1. HgSbO2I (#11): HSE06 hybrid DFT (remark: doubtful: it relaxed to a cell whose proportions differ from the given one's by over 8%) ΔE_f -0.82 eV atom⁻¹
2. FeTlB2O6 (#148): r2SCAN meta-GGA (remark: not the ground state) ΔE_f -1.91 eV atom⁻¹
3. ZrHf2CN (#160): SCAN (remark: doubtful: it includes the strain energy of another functional's geometry) ΔE_f -1.29 eV atom⁻¹
4. NbAlCa2O6 (#87): HSE06 hybrid DFT ΔE_f -3.09 eV atom⁻¹
5. GaRuMg (#63): r2SCAN+SOC ΔE_f -0.26 eV atom⁻¹
6. NiAlCu2 (I-4m2): WC ΔE_f -0.29 eV atom⁻¹
7. Ga2ZnLu (#123): WC ΔE_f -0.47 eV atom⁻¹
8. Sc2O3 (#167): BLYP (remark: doubtful: it includes the strain energy of another functional's geometry) ΔE_f -3.77 eV atom⁻¹ [experiment: Sc2O3 (Ia-3): formation enthalpy -1908.7 kJ/mol (298 K)]
9. TlAsF4 (C2): r2SCAN meta-GGA ΔE_f -2.16 eV atom⁻¹
10. NbTaGa2O8 (#65): DFT (PBEsol) ΔE_f -2.42 eV atom⁻¹
11. AgCuSrBa (#216): PET-OMat-S (machine-learned potential) ΔE_f -0.09 eV atom⁻¹
12. NbTiCN (#11): r2SCAN+D3(BJ)-ATM ΔE_f -1.28 eV atom⁻¹
13. LaSbO4 (#88): r2SCAN+D3(BJ) ΔE_f -2.57 eV atom⁻¹
14. Al4InSb4P (#8): DFT (PBEsol) ΔE_f -0.16 eV atom⁻¹
15. Zr3ScAu4 (I4mm): rev-vdW-DF2 (remark: doubtful: it includes the strain energy of another functional's geometry) ΔE_f -0.60 eV atom⁻¹
16. δ-Al3Pd2: DFT (PBEsol) ΔE_f -0.79 eV atom⁻¹
17. Sn2Mg3Se5 (#166): SOGGA ΔE_f -0.86 eV atom⁻¹
18. SrAgPdGe2 (I-4m2): TM ΔE_f -0.51 eV atom⁻¹
19. B5P2AsSb2 (R3m): PET-MAD-S 1.6 (machine-learned potential) ΔE_f 0.03 eV atom⁻¹
20. LaPdZnGe2 (I-4m2): PET-OMAD-S (machine-learned potential) ΔE_f -0.75 eV atom⁻¹
21. V2MoB6 (#191): r2SCAN meta-GGA ΔE_f -0.60 eV atom⁻¹
22. Ga2AsSb (#129): DFT-LDA (remark: doubtful: it includes the strain energy of another functional's geometry) ΔE_f 0.02 eV atom⁻¹
23. ZrY2N3 (#164): r2SCAN+SOC ΔE_f -1.98 eV atom⁻¹
24. orthorhombic CdP2: DFT-LDA (remark: doubtful: it includes the strain energy of another functional's geometry) ΔE_f -0.10 eV atom⁻¹